Computed values

Zr2Be2Ba4NaB6O18Cl3 (#102) was studied in r2SCAN, for one domain at 0 K, where its magnitude of the longitudinal piezoelectric coefficient d_33 along c equals 25.5 pC/N.
Within GGA-PBEsol, Al6ZnCo12MnZr6 (#148) is found to have a mean atomic volume of 13.8 A^3/atom.
a (111)-oriented Ir3Os3SrBa2B6 surface (#22) was studied in r²SCAN, where its surface energy per unit area equals 1.39 J m-2.
Cs2Te3 (#36) was studied in HSE, where its mean atomic volume equals 47.5 A^3/atom.
Be3Ru (#59) was studied in r²SCAN, where its mean atomic volume equals 9.2 A^3/atom.
Within r2SCAN's bands fitted to HSE06's (with spin-orbit coupling), NaGeTe2 (#13) (temperature: 600, bands: hse06, doping: 21) is found to have a HSE06+SOC band gap of the bands used (negative for band overlap) of 1.39 eV.
Within r²SCAN, Ga3CoZn2O8 (#166) is found to have a mean atomic volume of 10.1 A^3/atom.
KCrTe2O6 (#146) was studied in a learned potential, harmonic, on a structure that the potential relaxed and DFT didn't, where its minimum optical mode frequency at Γ from a machine-learning force field (MLFF, imaginary modes negative) equals 55 cm⁻¹, its ω_max(Γ) (MLIP, no LO-TO splitting) equals 859 cm⁻¹, its minimum phonon frequency over cell-doubling q-points with a machine-learned interatomic potential (negative values denote imaginary frequencies) equals -31 cm⁻¹, its largest imaginary phonon frequency from a machine-learning potential (given as negative, 0 if none) equals -31 cm⁻¹ and its maximum phonon frequency (machine-learning potential) equals 879 cm⁻¹.
Sc3Os3Ge2B (P-62m) was studied in r²SCAN, where its mean atomic volume equals 14.8 A^3/atom.
Within r2SCAN+rVV10, Al3In2LiS8 (#160) is found to have a shear modulus of 34 GPa and an elastic modulus of 88 GPa.
Within r2SCAN, with independent particles, Re3CoOs (Pmma) (gap: HSE06, wavelength: 365, period: 100, width: 30, height: 150) is found to have a refractive index n of the film at 365 nm of 3.95 and an extinction coefficient κ of the film at a wavelength of 365 nm of 3.97.
La2Bi2Ti3O12 (I4/mmm) was studied in HSE06, of the electrons alone, at long wavelengths, where its Δn equals 0.064 and its refractive index equals 2.316.
ZrY4N3Cl4 (#166) was studied in r2SCAN+D4, where its mass density equals 4.63 g/cm³ and its total DOS at the Fermi energy equals 0.20 per eV per atom.
IrPtBa2O6 (#12) was studied in r²SCAN, where its mass density equals 8.16 g/cm³ and its cohesive energy (E_coh) equals 5.12 eV/atom.
Within HSE06, of the electrons alone, at long wavelengths, Nb3LaO6 (#193) is found to have a Δn of 1.057 and a refractive index of 2.815.
Ga2Al3P3Se3 (Pmc21) was studied in r2SCANh, where its magnetization M equals 0.00 μB/atom.
Within r2SCAN with independent particles and HSE06's gap, K8ZnTe2Se4 (I-4) is found to have an independent-particle electronic dielectric constant of 5.65 and a photovoltaic efficiency limit for an absorber thickness of 500 nm of 14.9 %.
gallium orthovanadate (#13) was studied in r²SCAN, where its E_form equals -2.31 eV/atom.
CdGe2Se (#31) (start: r²SCAN, carriers: electrons) was studied in G0W0@r2SCAN, with spin-orbit coupling where it matters, at 300 K, where its G0W0 electron density-of-states effective mass equals 0.06 mₑ.
CuB6S2 (#64) (temperature: 300) was studied in Boltzmann equation in PET-MAD, on a structure that the potential relaxed and DFT didn't, where its average phonon linewidth as a percentage of frequency at 300 K from a BTE calculation with a machine learning potential (MLP) equals 18.55 %.
PtNiO2 (#166) was studied in r²SCAN, where its maximum local moment m_max equals 1.11 μ_B, its μ_0M equals 0.28 T, its modulus of the electron spin polarization P(E_F) equals 79 % and its E(lowest non-FM order) − E(FM) equals 25 meV per magnetic atom.
chalcopyrite beryllium silicon nitride (#122) was studied in HSE, where its calculated band gap equals 4.87 eV.
InIr5Lu2B2 (#127) was studied in GGA-PBEsol, where its shear modulus equals 97 GPa and its elastic modulus equals 253 GPa.
Within r²SCAN, a (210)-oriented AlW3 surface (#225) is found to have an electron work function of 4.09 eV.